Computed values

DFT-r2SCAN gives Ni$_3$Pt (I4/mmm) (AFM, alternating (100) planes) a density ρ of 13.06 g/cc and an avg. NN distance r$_{NN}$ of 2.551 angstrom.